Simulation summary

Task: estimate the PET-OMat-S (machine-learned potential) result for rhombohedral intermetallic Mg2GdPt9 (R-3m).
Answer: atomic volume 18 Å³ per atom

Q: What does PET-MAD-S 1.6 (machine-learned potential) give for Ti2PBi (P63/mmc) (remark: without LO-TO splitting)?
A: The maximum zone-center phonon frequency (no LO-TO splitting) is 403 1/cm.